First-principles data

formula	symmetry	system	functional	remark	result
orthorhombic WMoGeSi₃	Amm2	ε_[100] = +1%, uniaxial	PBEsol	doubtful	DOS near EF (about ±0.2 eV) 0.110 states/eV per atom
SnCuO₂	-	atomically thin sheet, uniaxially strained in-plane by +1.2%, normal to a shortest lattice vector	revPBE+D3(BJ)+U	doubtful	DOS near EF (about ±0.2 eV) 0.313 states/eV per atom
Ba2ZrTiSe6	Pmm2	-	PBE	doubtful	DOS near EF (about ±0.2 eV) 0.110 states/eV per atom
trigonal TaNbN₂	P3m1	-	PBE	-	DOS near EF (about ±0.2 eV) 0.254 states/eV per atom; Fermi-surface average of vF 3.254 10⁵ m/s
B2 RhAl	Pm-3m	-	PBE	-	DOS near EF (about ±0.2 eV) 0.287 states/eV per atom; Fermi-surface average of vF 5.495 10⁵ m/s; G_Hill 91.33 GPa; VRH Young's modulus 237.2 GPa; c11 289.8 GPa; c12 149.5 GPa
rhombohedral In₄NAs₃	R3m	(101̄0) biaxial strain, ε = +1.2%	LDA	-	DOS near EF (about ±0.2 eV) 0.111 states/eV per atom; ΔE vs. the undeformed cell 2.361 meV per atom; average in-plane stress (tensile positive) 1.316 GPa
cubic Ga₃Li	Pm3̄m	-	WC	doubtful	DOS near EF (about ±0.2 eV) 0.398 states/eV per atom; Fermi-surface average of vF 10.85 10⁵ m/s
tetragonal TiWN	P4/nmm	-	PBEsol	-	DOS near EF (about ±0.2 eV) 0.802 states/eV per atom; Drude plasma energy ħω_p averaged over directions 5.242 eV; ħω_p,ab 6.202 eV; Drude plasma frequency for light polarized along c 2.349 eV; (ρλ)_avg over directions 7.866 10⁻¹⁶ Ω m²; in-plane ρ0 × λ (⊥ c) 5.620 10⁻¹⁶ Ω m²
orthorhombic Ni₃Cu₃Sn₂	Pmm2	ε_[001] = +0.5%, uniaxial	PBE	-	DOS near EF (about ±0.2 eV) 0.523 states/eV per atom
ScInGa2Se6	P-3m1	-	PBE	doubtful	DOS near EF (about ±0.2 eV) 0.354 states/eV per atom
monoclinic Sb₂RuFeO₆	C2/m	10 GPa	PBEsol	-	DOS near EF (about ±0.2 eV) 0.762 states/eV per atom; spin polarization near the Fermi level -39.17 %
FeB-type lanthanum monosilicide	-	-	WC	-	DOS near EF (about ±0.2 eV) 0.924 states/eV per atom